{"formula": "LuYAl₂O₆", "sg": "Pmma", "case": "ordering with Pmma symmetry, 33% of pairs unlike", "xc": "r2SCAN", "cell volume per atom [Å³/atom]": 10}